[r²SCAN] Sc5Ni2RhIn2 (P4/mbm): real dielectric function ε1(633 nm) = -0.86, imaginary part of the dielectric constant at a wavelength of 633 nm = 16
[r²SCAN] Ca₂Pt₅InAl₂ (#127): imaginary part of the interband dielectric function at 3 eV = 5.8, imaginary part of the interband dielectric function at 5 eV = 6.0
[r²SCAN] La2CuIn (P4/mmm): free-carrier plasma energy without interband screening = 4.12 eV, lowest bare plasma energy over all polarisations = 4.00 eV, energy of the lowest-lying plasmon = 11.32 eV, plasmonic quality factor −ε1/ε2 at 633 nm = 0.07, solar absorptance of an opaque sample = 40 %, T_vis of a 10 nm film = 22 %
[r²SCAN] Cu₉Ag (#47): ⟨ε2^inter⟩ (800–2500 nm) = 3.7
[r²SCAN] Ca₂Y₂Pt₃ (#166): maximum ρλ over the transport axes = 21.8 ×10⁻¹⁶ Ω m²
[r²SCAN] Hf₃PN₆ (#36): 11 component of the elastic stiffness tensor in Voigt notation = 433 GPa, 12 component of the elastic stiffness tensor in Voigt notation = 93.8 GPa, 13 component of the elastic stiffness tensor in Voigt notation = 152 GPa, 22 component of the elastic stiffness tensor in Voigt notation = 367 GPa, 23 component of the elastic stiffness tensor in Voigt notation = 141 GPa, 33 component of the elastic stiffness tensor in Voigt notation = 437 GPa
[r²SCAN] SrCa₂F₇ (#12): mean Bader atomic volume of strontium = 15.8 Å^3, mean Bader atomic volume of calcium = 11.7 Å^3, mean Bader atomic volume of fluorine = 15.1 Å^3
[HSE] MgSi (P21/m): calculated band gap Eg = 0.00 eV
[r²SCAN+rVV10] Ru(CO)₃(BF₄)₂·3H₂O (#148): nearest-neighbour H–O distance = 0.98 Å, nearest-neighbour C–O distance = 1.13 Å, nearest-neighbour B–F distance = 1.38 Å, nearest-neighbour Ru–C distance = 1.89 Å
[r²SCAN+rVV10] C₁₁H₁₂F₂O₄ (#5): effective mass of electrons = 4.10 m_0
[r²SCAN] Cu3Au-type ZrIr₃: principal component of the electric field gradient at the zirconium site = 0.00 ×10²¹ V/m²
[r²SCAN] Bi₁₄O₁₆(SeO₄)₅ (#5): mean Bader atomic volume of bismuth = 18.8 Å^3, mean Bader atomic volume of selenium = 7.8 Å^3, mean Bader atomic volume of oxygen = 14.3 Å^3